First-principles data

Formula; Space group; Case; Theory; Remark; Surface energy γ [J/m²]; lab value
hcp Pd; P63/mmc; (10-10) surface, 9.4 Å film; LDA; doubtful: it includes the strain energy of another functional's geometry; 1.81; Pd (fcc, Fm-3m): mean surface energy = 2.1 J/m²
ZrGeTe; P4/nmm; (100) facet, 3.9 Å film; LAK; doubtful: it includes the strain energy of another functional's geometry; 0.57; -
CrZnTe₂; R3̄m; (112̄0) facet, 7.9 Å film; PBEsol; not the ground state; 0.56; -
rock-salt magnesium sulphide; Fm3̄m; (001) facet, 10.4 Å film; PBE; doubtful: it includes the strain energy of another functional's geometry; 0.38; -
TiCu; P6̄m2; (112̄0) facet, 5.4 Å film; PET-MAD-S 1.6 (machine-learned potential); -; 1.73; -
orthorhombic calcium dihydride; -; (010) facet, 8.9 Å film; PET-OMat-S (machine-learned potential); -; 0.65; -
AlB2-type CaGa2; P6/mmm; (11-20) surface, 8.6 Å film; r2SCAN; doubtful: it includes the strain energy of another functional's geometry; 1.18; -
ZrCuSiP; P4/nmm; (100) surface, 5.3 Å film; r2SCAN; doubtful: it includes the strain energy of another functional's geometry; 2.02; -
MoAl₂; Cmmm; (010) facet, 18.2 Å film; PW91; doubtful: it includes the strain energy of another functional's geometry; 1.83; -
clinocervantite (antimony(III,V) oxide); -; (001) facet, 6.5 Å film; LDA; doubtful: it includes the strain energy of another functional's geometry; 1.53; -
TiAsTe; Immm; (100) facet, 5.3 Å film; PBEsol; -; 1.07; -
PtHgSn; F4̄3m; (110) facet, 9.1 Å film; PBEsol; -; 0.83; -
InBNP; P3m1; (112̄0) facet, 8.4 Å film; PBE; -; 0.58; -
SrAs2O6; P-31m; (11-20) surface, 4.9 Å film; MACE-MPA-0 (machine-learned potential); -; 0.71; -
AgCuAl₂; P4mm; (110) facet, 4.0 Å film; MACE-MPA-0 (machine-learned potential); -; 0.93; -
wurtzite gallium(III) nitride; P6₃mc; (101̄0) facet, 5.5 Å film; PBEsol; -; 1.62; -
Sr₂MnO₄; I4/mmm; (001) facet, 6.3 Å film; r2SCAN; "not the ground state; doubtful: it includes the strain energy of another functional's geometry"; 0.68; -
Pb₃Cd₂Se₅; C2/m; (010) facet, 12.0 Å film; LAK; doubtful: it includes the strain energy of another functional's geometry; 0.19; -
wurtzite gallium(III) antimonide; P6₃mc; (101̄0) facet, 3.7 Å film; PBE+D3(BJ); doubtful: it includes the strain energy of another functional's geometry; 0.55; -
lanthanum yttriate (LaYO₃); P2₁/m; (010) facet, 7.6 Å film; PET-OMAD-S (machine-learned potential); -; 1.14; -
Al₃PAsSb; Cm; (010) facet, 6.1 Å film; PBE; doubtful: it includes the strain energy of another functional's geometry; 0.73; -
zinc-blende indium(III) nitride; -; (110) facet, 3.6 Å film; LDA; doubtful: it includes the strain energy of another functional's geometry; 1.28; -
TiZrN₂; P4/mmm; (110) facet, 11.0 Å film; optB88-vdW; doubtful: it includes the strain energy of another functional's geometry; 1.58; -
ThPd; Pnma; (001) facet, 5.8 Å film; PBEsol; -; 1.54; -